Calculated properties

DFT-r2SCAN predicts that CeIrSi in Pnma, #62 has a lead of parallel spins over the best other order of -7 meV per magnetic atom.
DFT-r2SCAN predicts that Y2Be7S in R32, #155 has a volume of 13.9 Å³/atom.
DFT-PBE predicts that PrScSi in I4/mmm, #139 has a shear modulus of 41 GPa and a Young's modulus of 102 GPa.
DFT-r2SCAN gives RbCrCl3 in C2/m a magnetic moment of 0.00 μB/atom.